First-principles data

Task: estimate the PBEsol result for Sr-deficient SrTiO3 perovskite (1 Sr vacancy and 2 H on interstitial sites per 4 f.u.) (lowest arrangement found, stress-free, space group Cm, pseudocubic axes a ≤ b ≤ c) (remark: not checked against measurements; omits the quantum motion that keeps real SrTiO3 non-polar; includes local shifts around the defects).
Answer: avg. Ti polar shift ∥ a 0.153 Å, site-averaged Ti polar displacement δb 0.077 Å and mean polar off-centring of titanium along the c axis 0.000 Å

Q: What does PBEsol give for anatase TiO2:Hf (5 Hf_Ti per 8 f.u.) (one quasi-random cell, stress-free, space group P2, the ideal anatase cell's axes a ≤ b) (remark: not checked against measurements; includes local shifts around the defects)?
A: The avg. Ti polar shift ∥ a is 0.002 Å, the site-averaged Ti polar displacement δb is 0.002 Å, the mean polar off-centring of titanium along the c axis is 0.000 Å and the P_ion (formal charges) is 0.1 μC cm⁻².

Task: estimate the LDA result for Ruddlesden-Popper Sr3Ti2O7 with 1 Zr for Ti in 2 formula units (stress-free, space group C2, the ideal Ruddlesden-Popper cell's axes a ≤ b) (remark: not checked against measurements; its symmetry isn't settled; includes local shifts around the defects).
Answer: avg. Ti polar shift ∥ a 0.000 Å, site-averaged Ti polar displacement δb 0.000 Å and mean polar off-centring of titanium along the c axis 0.008 Å

Q: What does r2SCAN+rVV10 give for rutile-phase TiO2 containing 1 Nd in place of Ti and 1 F in place of O per 8 formula units (lowest arrangement found, stress-free, space group P1, the ideal rutile cell's axes a ≤ b) (remark: not checked against measurements; the rutile cell is partly reconstructed; undoped rutile TiO2 comes out much too soft; includes local shifts around the defects)?
A: The avg. Ti polar shift ∥ a is 0.032 Å, the site-averaged Ti polar displacement δb is 0.031 Å and the mean polar off-centring of titanium along the c axis is 0.004 Å.

Q: What does r2SCAN+rVV10 give for Mg-substituted anatase TiO2 with 2 Mg on the Ti sublattice and 2 vacancies on the O sublattice per 8 f.u. (lowest arrangement found, stress-free, space group P21, the ideal anatase cell's axes a ≤ b) (remark: not checked against measurements; the anatase cell is probably only metastable; the anatase cell is partly reconstructed; includes local shifts around the defects)?
A: The avg. Ti polar shift ∥ a is 0.000 Å, the site-averaged Ti polar displacement δb is 0.000 Å, the mean polar off-centring of titanium along the c axis is 0.007 Å and the P_ion (formal charges) is 11.5 μC cm⁻².

Task: estimate the PBEsol result for perovskite SrTiO3 with 2 Er for Ti and 1 O vacancy in 4 formula units (lowest arrangement found, stress-free, space group Pm, pseudocubic axes a ≤ b ≤ c) (remark: not checked against measurements; omits the quantum motion that keeps real SrTiO3 non-polar; includes local shifts around the defects).
Answer: avg. Ti polar shift ∥ a 0.030 Å, site-averaged Ti polar displacement δb 0.054 Å, mean polar off-centring of titanium along the c axis 0.000 Å and P_ion (formal charges) 2.4 μC cm⁻²

Task: estimate the PBEsol result for an anatase cell of 8 TiO2 units with 1 Gd and 1 Ta occupying Ti positions (lowest arrangement found, stress-free, space group P1, the ideal anatase cell's axes a ≤ b) (remark: not checked against measurements; includes local shifts around the defects).
Answer: avg. Ti polar shift ∥ a 0.011 Å, site-averaged Ti polar displacement δb 0.020 Å and mean polar off-centring of titanium along the c axis 0.062 Å

Task: estimate the LDA result for rutile TiO2 with 1 La for Ti and 1 interstitial Li in 8 formula units (lowest arrangement found, stress-free, space group P1, the ideal rutile cell's axes a ≤ b) (remark: not checked against measurements; the rutile cell is partly reconstructed; undoped rutile TiO2 comes out much too soft; includes local shifts around the defects).
Answer: avg. Ti polar shift ∥ a 0.058 Å, site-averaged Ti polar displacement δb 0.085 Å and mean polar off-centring of titanium along the c axis 0.027 Å